Simulation summary

## Y2Pt3PdGa4 intermetallic (C222), point defect Zn(Ga) (site 2 of 3), site fraction 1/12
LDA results
remark: doubtful: it includes the strain energy of another functional's geometry
substitution energy E_sub: 0.38 eV

## Ca3PtNi8 (R-3m), Sr substituting for Ca (20-fold site), 1 in 9
PBEsol results
remark: doubtful: it relaxed to a cell whose proportions differ from the given one's by over 8%
substitution energy E_sub: 0.53 eV